formula	symmetry	case	measured	theory	result
Sr4Pd3P	Pmm2	-	-	DFT-r2SCAN	theoretical density 5.32 g/cm3; energy above the convex hull of competing phases 50 meV atom⁻¹; crystal binding energy relative to isolated atoms 3.63 eV/atom; DOS(EF) 0.39 per eV per atom
Sr2SnS4	Ama2	-	Sr2SnS4 (orthorhombic): density 3.76 g/cm³ (calculated from X-ray cell)	r²SCAN+rVV10	theoretical density 3.75 g/cm3; energy above the convex hull of competing phases 20 meV atom⁻¹; crystal binding energy relative to isolated atoms 4.44 eV/atom
Tm4Si2O7S3	I4_1/amd	-	density 6.942 g/cm³ (calculated from X-ray cell)	DFT-HSE06	theoretical density 7.01 g/cm3; energy above the convex hull of competing phases 39 meV atom⁻¹
Li2MgH4	Cmmm	-	-	DFT-r2SCAN	theoretical density 0.99 g/cm3; energy above the convex hull of competing phases 38 meV atom⁻¹; crystal binding energy relative to isolated atoms 2.37 eV/atom
Mg3MnTe4	P-4m2	-	-	DFT-r2SCAN	theoretical density 3.99 g/cm3; energy above the convex hull of competing phases 3 meV atom⁻¹; crystal binding energy relative to isolated atoms 3.12 eV/atom
Sr2AuSb	Fm-3m	-	-	vdW-DF-cx	theoretical density 6.97 g/cm3; energy above the convex hull of competing phases -14 meV atom⁻¹
alpha-Sn	Fd-3m	-	density 5769 kg/m³ (α (grey tin), cubic), cohesive energy 3.12 eV per atom (α)	DFT-r2SCAN	theoretical density 5.57 g/cm3; energy above the convex hull of competing phases 0 meV atom⁻¹; crystal binding energy relative to isolated atoms 3.26 eV/atom; DOS(EF) 0.01 per eV per atom
Mn3AuN	Pm-3m	-	-	DFT-r2SCAN	theoretical density 9.63 g/cm3; energy above the convex hull of competing phases -39 meV atom⁻¹; crystal binding energy relative to isolated atoms 4.08 eV/atom; DOS(EF) 0.27 per eV per atom
Na2AuBi2	C2/m	-	-	DFT-r2SCAN	theoretical density 7.75 g/cm3; energy above the convex hull of competing phases 30 meV atom⁻¹; crystal binding energy relative to isolated atoms 2.35 eV/atom; DOS(EF) 0.33 per eV per atom
C4H2O2SCl2	C2/c	-	-	r²SCAN+rVV10	theoretical density 1.91 g/cm3; energy above the convex hull of competing phases 408 meV atom⁻¹; crystal binding energy relative to isolated atoms 4.45 eV/atom
BiGaO3	Pnma	ISPIN = 1	-	r²SCAN+U	theoretical density 9.30 g/cm3
Y13Co2	P-1	-	-	DFT-r2SCAN	theoretical density 4.61 g/cm3; energy above the convex hull of competing phases 58 meV atom⁻¹; crystal binding energy relative to isolated atoms 4.17 eV/atom; DOS(EF) 1.04 per eV per atom
Tl3S2	Pm	-	-	r²SCAN+rVV10	theoretical density 7.76 g/cm3; energy above the convex hull of competing phases 19 meV atom⁻¹; crystal binding energy relative to isolated atoms 3.01 eV/atom
Ta4N5	I4/m	-	-	DFT-r2SCAN	theoretical density 13.12 g/cm3; energy above the convex hull of competing phases 50 meV atom⁻¹; crystal binding energy relative to isolated atoms 7.43 eV/atom; DOS(EF) 0.16 per eV per atom
Li2Ca3Ga9	Immm	-	-	DFT-r2SCAN	theoretical density 4.76 g/cm3; energy above the convex hull of competing phases 6 meV atom⁻¹; crystal binding energy relative to isolated atoms 3.00 eV/atom; DOS(EF) 0.23 per eV per atom
Mn6CoRu	Cmmm	-	-	DFT-r2SCAN	theoretical density 7.55 g/cm3; energy above the convex hull of competing phases 23 meV atom⁻¹; crystal binding energy relative to isolated atoms 3.94 eV/atom; DOS(EF) 0.35 per eV per atom
Ag2AlBO4	I-4	-	-	DFT-r2SCAN	theoretical density 6.07 g/cm3; energy above the convex hull of competing phases 71 meV atom⁻¹; crystal binding energy relative to isolated atoms 5.22 eV/atom
Na4Mg(SCN)6	P-31c	-	-	DFT-r2SCAN	theoretical density 1.74 g/cm3; energy above the convex hull of competing phases 93 meV atom⁻¹; crystal binding energy relative to isolated atoms 4.68 eV/atom
KFeAlH6	Imma	-	-	DFT-r2SCAN	theoretical density 2.72 g/cm3; energy above the convex hull of competing phases 93 meV atom⁻¹; crystal binding energy relative to isolated atoms 2.70 eV/atom
LiI	P63mc	-	LiI (Fm-3m): density 4.08 g/cm³ (theoretical density), cohesive energy 128.5 kcal/mol	r²SCAN+rVV10	theoretical density 3.46 g/cm3; energy above the convex hull of competing phases -937 meV atom⁻¹; crystal binding energy relative to isolated atoms 2.90 eV/atom
Zr5GaSn3	P6_3/mcm	-	-	DFT-r2SCAN	theoretical density 7.58 g/cm3; energy above the convex hull of competing phases -62 meV atom⁻¹; crystal binding energy relative to isolated atoms 5.27 eV/atom; DOS(EF) 0.63 per eV per atom
TlBa2CuHgO5	I4mm	-	-	DFT-r2SCAN	theoretical density 7.75 g/cm3; energy above the convex hull of competing phases 62 meV atom⁻¹; crystal binding energy relative to isolated atoms 4.03 eV/atom; DOS(EF) 0.14 per eV per atom
L21 ScAg2In	-	-	-	r²SCAN+rVV10	theoretical density 8.26 g/cm3; energy above the convex hull of competing phases -36 meV atom⁻¹; crystal binding energy relative to isolated atoms 3.63 eV/atom; DOS(EF) 0.37 per eV per atom
C14 ZrFe2	-	-	ZrFe2 (Fd-3m): density 7.7 g/cm³	DFT-r2SCAN	theoretical density 7.49 g/cm3; energy above the convex hull of competing phases -78 meV atom⁻¹; crystal binding energy relative to isolated atoms 5.20 eV/atom; DOS(EF) 0.57 per eV per atom